α-cristobalite SiO<sub>2</sub>(101) with 4.9 single Si-OH groups per nm², reaction O-H* + SiH2(NEt2)2 → O-SiH2(NEt2)* + HNEt2 (first ligand exchange), slab model with a 1.63 nm² lateral cell / RPBE//r2SCAN+rVV10 (remark: not checked against measurements) / adsorption energy of the reactant before it reacts (negative values mean binding): 0.36 eV / ΔE<sub>rxn</sub> from the separated reactants to the separated products: -0.50 eV / reaction energy at the most stable site found, from separated reactants to separated products: -0.65 eV / energy of reaction from isolated reactants to adsorbed products, before any product desorbs: -0.12 eV / desorption energy of the gaseous product: -0.38 eV
otherwise H-terminated Si(001)-(2×1), reaction Si2H6(g) → SiH3* + SiH3* (dissociative adsorption; SiH3 goes to the Si atom and SiH3 to the Ge atom) at the two atoms of one dimer (bare Si and bare Ge), slab model with a 2.36 nm² lateral cell / ωB97M-V//r2SCAN+rVV10 (remark: not checked against measurements) / adsorption energy of the reactant before it reacts (negative values mean binding): -0.64 eV / ΔE<sub>rxn</sub> from the separated reactants to the product: -2.55 eV
clean amorphous Al<sub>2</sub>O<sub>3</sub> surface, etch step HF(g) → F (on 1 Al) + H (on 1 O) (HF splitting its H-F bond, starting over Al and O), periodic surface cell, 1.11 nm² in area / ωB97M-V//r2SCAN+rVV10 (remark: not checked against measurements; one patch of a glass that a learned potential made) / ΔE<sub>ads</sub> before reaction (negative if bound): -0.92 eV / ΔE from the separated reactants to the product: -2.53 eV
β-Si3N4(0001) with 6.0 NH2 and 6.0 NH per nm², reaction N-H* + Zr(NEtMe)4 → N-Zr(NEtMe)3* + HNEtMe (first ligand exchange), 1.50 nm² cell / RPBE//r2SCAN+rVV10 (remark: not checked against measurements) / adsorption energy of the reactant before it reacts (negative values mean binding): 1.28 eV / ΔE<sub>rxn</sub> from the separated reactants to the separated products: 0.56 eV / reaction energy at the most stable site found, from separated reactants to separated products: 0.78 eV / energy of reaction from isolated reactants to adsorbed products, before any product desorbs: 2.08 eV
Si(100)-(2×1), with one NH2 and one H on each dimer, and every NH2 on the same side of the row, reaction N-H* + Hf(NEtMe)4 → N-Hf(NEtMe)3* + HNEtMe (first ligand exchange), 1.18 nm² cell / ωB97M-V//r2SCAN+rVV10 (remark: not checked against measurements) / adsorption energy of the reactant before it reacts (negative values mean binding): -1.07 eV / ΔE<sub>rxn</sub> from the separated reactants to the separated products: -0.75 eV / reaction energy at the most stable site found, from separated reactants to separated products: -1.00 eV / energy of reaction from isolated reactants to adsorbed products, before any product desorbs: -1.29 eV / desorption energy of the gaseous product: 0.54 eV
otherwise H-covered Si(001)-2×1, reaction Ge2H6(g) → GeH3* + GeH3* (dissociative adsorption; GeH3 goes to the Si atom and GeH3 to the Sn atom) at the two atoms of one dimer (bare Si and bare Sn), 2.36 nm² cell / r2SCAN+rVV10 (remark: not checked against measurements) / adsorption energy of the reactant before it reacts (negative values mean binding): -0.63 eV / ΔE<sub>rxn</sub> from the separated reactants to the product: -2.19 eV
Ge(100)-(2×1):OH,H with one OH and one H per dimer and the OH groups aligned along one side of the row, reaction O-H* + GaMe3 → O-GaMe2* + CH4 (first ligand exchange), slab model with a 1.28 nm² lateral cell / r2SCAN+rVV10 (remark: not checked against measurements) / adsorption energy of the reactant before it reacts (negative values mean binding): -1.07 eV / ΔE<sub>rxn</sub> from the separated reactants to the separated products: -1.35 eV / reaction energy at the most stable site found, from separated reactants to separated products: -1.64 eV / energy of reaction from isolated reactants to adsorbed products, before any product desorbs: -1.55 eV / desorption energy of the gaseous product: 0.20 eV
fluorinated monoclinic ZrO2(-111), with 18.0 F per nm², ligand transfer F* + AlCl(CH3)2 → Cl* + AlF(CH3)2, which hands Cl to a top Zr atom (originally bonded to 5 F and 3 O), 1.33 nm² cell / r2SCAN+rVV10 (remark: not checked against measurements; the starting site has a lower form; the surface is metastable, as it has a lower form) / ΔE<sub>ads</sub> before reaction (negative if bound): -1.45 eV / energy of reaction from the isolated reactants to the adsorbed products, without desorption: -1.42 eV / ΔE (separated reactants → separated products, most stable surface structure found): 0.19 eV
hydroxylated anatase TiO<sub>2</sub>(001) surface with a terminal OH density of 4.7 nm⁻², reaction O-H* + SiCl4 → O-SiCl3* + HCl (first ligand exchange), slab model with a 1.28 nm² lateral cell / ωB97M-V//r2SCAN+rVV10 (remark: not checked against measurements; a more strongly bound state lies off this path) / adsorption energy of the reactant before it reacts (negative values mean binding): -0.51 eV
hydroxylated monoclinic HfO<sub>2</sub>(-111) with 2.3 terminal and 2.3 bridging OH/nm², reaction (O)2Hf(NEtMe)2* + H2O → (O)2Hf(NEtMe)(OH)* + HNEtMe (co-reactant's ligand exchange; following O-H* + Hf(NEtMe)4 → O-Hf(NEtMe)3* + HNEtMe and then O-H* + O-Hf(NEtMe)3* → (O)2Hf(NEtMe)2* + HNEtMe; the grafted Hf is bonded to three O of the surface), slab model with a 1.31 nm² lateral cell / RPBE//r2SCAN+rVV10 (remark: not checked against measurements) / adsorption energy of the reactant before it reacts (negative values mean binding): -0.60 eV / ΔE<sub>rxn</sub> from the separated reactants to the separated products: -0.95 eV / reaction energy at the most stable site found, from separated reactants to separated products: -1.50 eV / energy of reaction from isolated reactants to adsorbed products, before any product desorbs: -0.73 eV / desorption energy of the gaseous product: -0.22 eV
OH-terminated amorphous Ta<sub>2</sub>O<sub>5</sub> (4.7 OH/nm²), reaction O-H* + AlEt3 → O-AlEt2* + C2H6 (first ligand exchange), slab model with a 1.27 nm² lateral cell / rev-vdW-DF2//r2SCAN+rVV10 (remark: not checked against measurements; one patch of a glass that a learned potential made) / adsorption energy of the reactant before it reacts (negative values mean binding): -1.66 eV / ΔE<sub>rxn</sub> from the separated reactants to the separated products: -3.10 eV / reaction energy at the most stable site found, from separated reactants to separated products: -3.31 eV / energy of reaction from isolated reactants to adsorbed products, before any product desorbs: -2.55 eV
H-covered InN(0001) surface, reaction Mg(C5H5)2(g) + H* → MgC5H5* + C5H6(g) (exchange with a surface group; the molecule's C atom bonds to the surface group's H atom, and the rest of the molecule stays on the surface) at a surface In atom, H coverage of 3/4 monolayer, surface supercell of 1.30 nm² / rev-vdW-DF2//r2SCAN+rVV10 (remark: not checked against measurements) / adsorption energy of the reactant before it reacts (negative values mean binding): -0.92 eV / ΔE<sub>rxn</sub> from the separated reactants to the separated products: -0.05 eV / energy of reaction from isolated reactants to adsorbed products, before any product desorbs: -0.54 eV / desorption energy of the gaseous product: 0.49 eV
wurtzite ZnO(0001) with a bridging hydroxyl coverage of 5.6 OH/nm², reaction O-ZnEt* + N2O → O-Zn(OEt)* + N2 (oxidant's insertion; following O-H* + ZnEt2 → O-ZnEt* + C2H6; the grafted Zn is bonded to one O and one OH of the surface), slab model with a 1.08 nm² lateral cell / HSE06-D3(BJ)//r2SCAN+rVV10 (remark: not checked against measurements; the polar slab has an unscreened field) / adsorption energy of the reactant before it reacts (negative values mean binding): -0.29 eV / ΔE<sub>rxn</sub> from the separated reactants to the separated products: -2.82 eV / energy of reaction from isolated reactants to adsorbed products, before any product desorbs: -3.00 eV / desorption energy of the gaseous product: 0.18 eV
mixed-dimer (2×4) reconstruction of clean InP(001), reaction AsH2C(CH3)3(g) → AsHC(CH3)3* + H* (dissociative adsorption; AsHC(CH3)3 goes to the In atom and H to the P atom) at the two atoms of one dimer (bare In and bare P), slab model with a 2.77 nm² lateral cell / HSE06-D3(BJ)//r2SCAN+rVV10 (remark: not checked against measurements) / adsorption energy of the reactant before it reacts (negative values mean binding): -1.11 eV / ΔE<sub>rxn</sub> from the separated reactants to the product: -1.28 eV
4H-SiC (0001) surface with the remaining sites H-covered, reaction B(CH3)3(g) → B(CH3)2* + CH3* (dissociative adsorption) at two neighbouring top atoms (bare Si and bare Si), slab model with a 0.98 nm² lateral cell / rev-vdW-DF2//r2SCAN+rVV10 (remark: not checked against measurements; its electronic state is in doubt) / adsorption energy of the reactant before it reacts (negative values mean binding): -0.89 eV / ΔE<sub>rxn</sub> from the separated reactants to the product: -2.58 eV
LaF<sub>3</sub>(0001) facet, ligand transfer F* + BCl3 → Cl* + BFCl2, which hands Cl to a top La atom (originally bonded to 9 F), periodic surface cell, 1.33 nm² in area / HSE06-D3(BJ)//r2SCAN+rVV10 (remark: not checked against measurements) / ΔE<sub>ads</sub> before reaction (negative if bound): -1.42 eV / ΔE<sub>rxn</sub> (separated reactants → separated products): -0.84 eV / energy of reaction from the isolated reactants to the adsorbed products, without desorption: -1.31 eV / product desorption energy: 0.47 eV
H-terminated GaN(0001) apart from the reaction site, reaction NH3(g) + CH3* → NH2* + CH4(g) (exchange with a surface group; the molecule's H atom bonds to the surface group's C atom, and the rest of the molecule stays on the surface) at a surface Sc atom next to Ga, H coverage of 3/4 monolayer, adjacent Ga-H group, surface supercell of 1.05 nm² / HSE06-D3(BJ)//r2SCAN+rVV10 (remark: not checked against measurements) / adsorption energy of the reactant before it reacts (negative values mean binding): -2.03 eV / ΔE<sub>rxn</sub> from the separated reactants to the separated products: -2.17 eV / energy of reaction from isolated reactants to adsorbed products, before any product desorbs: -2.51 eV / desorption energy of the gaseous product: 0.34 eV
otherwise hydrogen-terminated diamond(111), reaction C2H2(g) → C2H2* (addition to dangling bonds; one C atom bonds to each site) at two neighbouring top atoms (bare C and bare C), slab model with a 0.88 nm² lateral cell / RPBE//r2SCAN+rVV10 (remark: not checked against measurements; a structure isn't fully relaxed; its electronic state is in doubt) / adsorption energy of the reactant before it reacts (negative values mean binding): 0.18 eV / ΔE<sub>rxn</sub> from the separated reactants to the product: -3.56 eV
clean AlAs (110) facet, reaction Mg(C5H5)2(g) → MgC5H5* + C5H5* (dissociative adsorption; MgC5H5 goes to the As atom and C5H5 to the Al atom) at two bonded surface atoms (bare Al and bare As), slab model with a 1.36 nm² lateral cell / ωB97M-V//r2SCAN+rVV10 (remark: not checked against measurements) / adsorption energy of the reactant before it reacts (negative values mean binding): -1.27 eV / reaction energy relative to the separated reactants, product at the best site found: -1.24 eV
bare (111) facet of Cu<sub>2</sub>O, ligand transfer O* + NbF5 → O-NbF4* + F*, which hands F to a top Cu atom (originally bonded to 1 O), periodic surface cell, 1.24 nm² in area / RPBE//r2SCAN+rVV10 (remark: not checked against measurements; a ligand has nearly transferred in the adsorbed state; a surface atom is also pulled from its site; an electron probably moves on adsorption; its electronic state is in doubt; other bonds change too; the surface has already gained unpaired spins) / ΔE<sub>ads</sub> before reaction (negative if bound): -0.60 eV
clean Si(001)-2×1, with one Ga atom in the nearest like top site that isn't bonded to the site, reaction GeH4(g) → GeH3* + H* (dissociative adsorption) at the two atoms of one dimer (bare Si and bare Si), 2.36 nm² cell / HSE06-D3(BJ)//r2SCAN+rVV10 (remark: not checked against measurements) / adsorption energy of the reactant before it reacts (negative values mean binding): -0.55 eV / ΔE<sub>rxn</sub> from the separated reactants to the product: -2.49 eV
(0001)-oriented Ru surface carrying 25% of a monolayer of O in hcp hollows with 2×2 ordering, reaction MeOH → OMe* + H* (dissociative adsorption), slab model with a 1.01 nm² lateral cell / rev-vdW-DF2//r2SCAN+rVV10 (remark: not checked against measurements) / adsorption energy of the reactant before it reacts (negative values mean binding): -0.97 eV / ΔE<sub>rxn</sub> from the separated reactants to the product: -0.31 eV / reaction energy relative to the separated reactants, product at the best site found: -0.91 eV
(110)-oriented Mo surface carrying 50% of a monolayer of O in threefold hollows with 2×1 ordering, reaction MeOH → OMe* + H* (dissociative adsorption), slab model with a 1.12 nm² lateral cell / r2SCAN+rVV10 (remark: not checked against measurements) / adsorption energy of the reactant before it reacts (negative values mean binding): -1.02 eV / ΔE<sub>rxn</sub> from the separated reactants to the product: -0.94 eV / reaction energy relative to the separated reactants, product at the best site found: -2.13 eV
Si<sub>0.25</sub>Ge<sub>0.75</sub> (001) 2x1, clean, fully strained to Si, in-plane strain −3.0%, reaction SiH3CH3(g) → SiH2CH3* + H* (dissociative adsorption) at the two atoms of one dimer (bare Si and bare Si), slab model with a 2.36 nm² lateral cell / rev-vdW-DF2//r2SCAN+rVV10 (remark: not checked against measurements; one random arrangement of the alloy) / adsorption energy of the reactant before it reacts (negative values mean binding): -0.42 eV / ΔE<sub>rxn</sub> from the separated reactants to the product: -1.95 eV
Cl-covered Si(001)-2×1, with one P atom just under the site, reaction H2(g) + Cl* → H* + HCl(g) (exchange with a surface group; the two bonds swap partners) at a surface Si atom, 2.36 nm² cell / r2SCAN+rVV10 (remark: not checked against measurements) / adsorption energy of the reactant before it reacts (negative values mean binding): -0.03 eV / ΔE<sub>rxn</sub> from the separated reactants to the separated products: 0.79 eV / energy of reaction from isolated reactants to adsorbed products, before any product desorbs: 0.63 eV / desorption energy of the gaseous product: 0.16 eV